First-principles data

With TASK, we obtain for a single O vacancy in the near-interface region of an amorphous Al2O3/(-201)-oriented β-Ga2O3 structure (0.8 Å into the β-Ga2O3 from interface 2, at a site bonded to 3 Ga) (remark: one site in one model; a metastable level in HSE06; the same calculation in HSE06 missed its lab check) a transition level above valence band of β-Ga2O3 (+1/0) of 2.05 eV.